At the r2SCAN+rVV10 level, TlAlBr4 (space group P-1) shows a calculated band gap of 2.88 eV.